DFT results

crystal; symmetry; case; functional; result; lab value
Ga2PAs(11-20); P3m1; 3.9 Å thin film; GGA-PBEsol; ionization energy 5.67 eV; -
Al2GaEuAs(11-20); P3m1; 8.5 Å thin film; GGA-PBEsol; total magnetic moment per atom 1.40 μB per atom; -
ZnMgO2; P3m1; Ga substitutional on Zn, on 1 of 9 sublattice sites; r²SCAN; "a-axis length 3.269 Å; c lattice constant 5.152 Å; average distance from the dopant site to its 4 nearest neighbors 1.891 Å; relative variation of the volume per atom 0.837 %"; -
WSe2 (tungsten diselenide); -; two-dimensional crystal; GGA-PBEsol; ionization energy 5.15 eV; -
YSc2AlN4; P2; neutral Y vacancy (site 1 of 2), 32-atom cell; r²SCAN; "theoretical largest Eg near the Fermi energy 1.697 eV; theoretical energy of the lowest unoccupied state relative to the highest occupied state 0.000 eV"; -
HfTiO4 (hafnium titanate); P2_1; -; r2SCANh; theoretical band gap 3.74 eV; HfTiO4 (orthorhombic, Pbcn): optical gap 3.42 eV (film, as deposited, indirect allowed transition, XPS Hf:Ti 0.48:0.52, optical absorption)
Pb3SSe2(010); Immm; 6.0 Å thin film; r²SCAN; γ_surf 0.15 J/m²; -
Zn6TeSO4; Cm; -; PBE+D2; theoretical band gap 0.93 eV; -